DFT results

rev-vdW-DF2 predicts that (CH3)3CNH2 adsorbed on Ir(111) precovered with 1.9 (EtCp) per nm² (1.61 nm² cell) has a d(N_ads–Ir_surf), shortest of 2.19 angstrom, a length of the longest C-C bond within the adsorbed species of 1.54 angstrom and an intra-adsorbate C–N bond length of 1.51 angstrom.